Simulation summary

Within MACE-MPA-0 (machine-learned potential), the hafnium titanium carbide HfTi₂C₃ (I4/mmm) is found to have a volume per atom of 11 Å^3/atom. Within DFT-HSE06, Ag on the Mo site in Chevrel-phase Mo₃Se₄ (1 in 12) is found to have a substitution energy of 1.8 eV. an YSeF(11-20) slab (P6₃/mmc) (9.9 Å film) was studied in DFT-HSE06, where its computed direct gap Eg,dir equals 3.154 eV. Ga₂Al₂PSbAs₂ (Pm) was studied in WC, where its volume per atom equals 24 Å^3/atom.